Computed values

[r2SCAN] Mo substituting for Ru at the RuAl(110)/Ta-terminated WC-type TaN(0001) coincidence interface, 1.51 nm² of interface per solute atom, surface cell ratio 6:10, relative rotation 24.7°, residual TaN strain 1.6% / -0.5% (remark: not checked against measurements; an idealized interface, with no sites tried inside the TaN; its electronic state is unsure; the host has moments that may be an artifact; the conductor would break within itself first): free-surface segregation energy from a substitutional site in bulk RuAl (negative if bound) (solute on the TaN fracture surface) = 0.30 eV
[r2SCAN on HSE06 geometries] cubic diamond (carbon), carbon–germanium complex (C_{i}–Ge_{C}), charge -1, spin 1/2, about Cs symmetry, nucleus: C with 4 C at 1.50 to 1.56 Å, 2.17 Å from the atom with the most spin, mean of 2 alike: net spin on the atom (in its Voronoi cell) = 0.034 electrons
[HSE06] monoclinic hafnium dioxide, copper–scandium complex (Cu_{i}–Sc_{Hf}), charge -1, spin 1/2, about C1 symmetry, nucleus: Cu with 3 O at 1.94 to 2.27 Å, 1 Sc at 2.58 Å and 3 Hf at 2.58 to 2.75 Å, part of the defect and with the most spin (remark: transition-metal guests' couplings missed their lab check; this charge is never the stable one): principal ⁶³Cu hyperfine value (smallest in size) = 1871 MHz, principal ⁶³Cu hyperfine value (middle in size) = 1917 MHz, principal ⁶³Cu hyperfine value (largest in size) = 2030 MHz, core-polarization part of the isotropic ⁶³Cu hyperfine coupling = 7.92 MHz
[r2SCAN] Si(110), with one H on each top Si atom, then modified (added HCl: 1.6 per nm²), recoil ejection of Cl from the surface, kick along the outward normal to the Cl atom, which has 1 Cl-Si bond to the surface and is outermost, 1.25 nm² cell at 0 K (remark: Bader's method divides the host's own bonds unreliably): mean Bader charge of the Si bonded to it (before the kick) = 1.86 e
[optB88-vdW//rev-vdW-DF2] the reaction TaHCp2* → TaCp2* + H* on N-terminated ε-TaN(10-11) (remark: this method puts whole depositions too far uphill; an adsorbate's ring lies on the surface, and has nearly left its metal): reaction energy (each species adsorbed separately) = -0.51 eV
[r2SCAN on HSE06 geometries] Si2N2O (space group Cmc21), C on N's site next to C on N's site, charge 0, spin 1, about C1 symmetry, nucleus: C with 3 Si at 1.80 to 1.81 Å, part of the defect, 2.88 Å from the atom with the most spin (remark: in a test radical the isotropic part was over 25% off the all-electron value): isotropic ¹³C hyperfine coupling a = 55.8 MHz, axial ¹³C hyperfine coupling b (A∥ = a + 2b) = 33.8 MHz
[TASK] single O vacancy near where Al2O3 meets the In-terminated (001) face of InP, 0.1 Å into the amorphous Al2O3 from interface 1, the upper cation-terminated (001) face of InP against Al2O3 (remark: one site in one model; one charge is only metastable; includes a wider rearrangement of the stack; the same calculation in HSE06 missed its lab check): transition level above valence band of InP (+1/0) = -0.10 eV, transition level above valence band of InP (-1/-2) = 2.18 eV
[r2SCAN on r2SCAN+rVV10 geometries] amorphous Al2O3 bearing 7.2 OH groups per square nanometer, C atom (in a molecule with no bond to the surface; bonded to 2 C and F; one of 2 alike) of intact adsorbed hexafluorobutadiene, surface coverage 0.90 nm⁻² (remark: one small patch, and a learned potential made the glass; the surface is metastable, as it has a lower form): Bader charge of C (ground state) = 0.90 e, Bader charge of C (with the core hole, counting its charge) = -0.53 e, adsorbate's gain of Bader electrons with the core hole (which overstates the charge transfer) = 0.09, range of the initial-state C 1s shifts over the like atoms (highest less lowest) = 0.24 eV
[r2SCAN+rVV10//rev-vdW-DF2] Ni(tmeda)(CH3)Cl adsorbed on Al-terminated Ni2Al3(10-11), tmeda: tetramethylethylenediamine (remark: the same calculation in rev-vdW-DF2 missed its lab check; a bond is so stretched that an adsorbate may be little more than its pieces): formation energy (against Ni(s), CH4(g), NH3(g), HCl(g) and H2(g)) = 2.81 eV
[RPBE//rev-vdW-DF2] reaction Rh(Cp)* → Rh(cyclo[CCHCHCHCH])* + H* on Rh(100) (remark: this method puts whole depositions too far uphill; an adsorbate's ring lies on the surface, and has nearly left its metal): reaction energy (each species adsorbed separately) = 0.63 eV
[RPBE on r2SCAN geometries] interstitially incorporated Bi in amorphous TaN, largest interstitial voids as initial sites, relaxed, arithmetic mean over sites (remark: the same calculation in r2SCAN missed its lab check; a learned potential made the glass; other atoms move most in some hops; an estimate, as the glass settled further at some sites; single hops understate the barrier to diffusion): solution energy at the easiest hop's saddle (against bulk Bi) = 5.36 eV
[r2SCAN+rVV10] initially clean, unterminated 4H-SiC(11-20) after adsorbing 29.8 nm⁻² of H, reaction H(g) → H(surface), periodic surface cell, 1.07 nm² in area (remark: this method missed its lab check on metals; a rebuilt layer, which a real surface needn't reach): mean reaction energy (from zero up to this coverage) = -2.98 eV